{"formula": "GaGd3O", "sg": "Pm-3m, #221", "xc": "HSE12s", "remark": "not the ground state; without LO-TO splitting", "highest-frequency Γ mode without LO–TO splitting [cm^-1]": 346}
{"formula": "LuOsSi3", "sg": "I4mm, #107", "xc": "HSEsol+SOC", "remark": "without LO-TO splitting", "highest-frequency Γ mode without LO–TO splitting [cm^-1]": 459}